{"formula": "CdSnZn2Te4", "sg": "C2/m", "xc": "PBEsol", "bulk modulus [GPa]": 58}
{"formula": "La2Ga2Te3Se", "sg": "Pm", "xc": "PET-OMat-S (machine-learned potential)", "volume [Å³ per atom]": 28.5}